- ordered HfS$_{1.25}$Te$_{0.75}$ [Pm], uniaxial strain ε = +0.8% along [100]: r²SCAN+D3(BJ) mean atomic volume 26 Å³ per atom
- CeTaSbO [P4/nmm]: SevenNet-l3i5 (machine-learned potential) (remark: without LO-TO splitting) maximum zone-center phonon frequency (no LO-TO splitting) 326 1/cm
- TaNbV$_{2}$C$_{3}$ [R3m]: hybrid DFT (HSE06) formation energy from the elements -0.6 eV per atom
- Ca2Zn3Se4Te [Imm2]: DFT (r2SCAN) direction-averaged hole mass m$_{h}$ (harmonic mean) 1.020 mₑ
- HfPbSi$_{2}$CGe$_{3}$ [Cm]: MACE-MPA-0 (machine-learned potential) formation energy from the elements 0.3 eV per atom
- Zn$_{3}$SnSeTe$_{3}$ [P4/mmm]: DFT-LDA (remark: doubtful: it includes the strain energy of another functional's geometry) formation energy from the elements -0.2 eV per atom
- CdPbTeO6 [P312]: MACE-MPA-0 (machine-learned potential) (remark: without LO-TO splitting) maximum zone-center phonon frequency (no LO-TO splitting) 626 1/cm
- Ba$_{2}$SrMg$_{6}$N$_{6}$ [P-31m]: TPSS theoretical E$_{gap}$ 1.3 eV
- beta-molybdenum digermanide [I4/mmm], -3.6% [100] uniaxial strain, lateral dimensions fixed: PET-MAD-S 1.6 (machine-learned potential) (remark: without LO-TO splitting) maximum zone-center phonon frequency (no LO-TO splitting) 255 1/cm
- HgBe$_{3}$S$_{2}$Se$_{2}$ [Pmm2], biaxially strained by -1.6% in the (001) plane: LAK mean atomic volume 19 Å³ per atom
- MgCd$_{3}$Hg$_{2}$Te$_{6}$ [P3m1], uniaxial strain ε = +1.2% along [1-100]: MACE-MPA-0 (machine-learned potential) lowest q = 0 optical phonon frequency ν$_{opt}$ (minus sign if imaginary) 16.61 1/cm
- Cu$_{2}$SnTe$_{3}$ [Imm2], under biaxial strain of +3% in the (010) plane, other dimensions fixed: DFT (PBEsol) lowest q = 0 optical phonon frequency ν$_{opt}$ (minus sign if imaginary) 49.44 1/cm